Calculated properties

With GGA-PBEsol, we obtain for tetragonal manganese(II) dicyanamide [P42/mnm] (remark: not the ground state) a K0 of 30 GPa.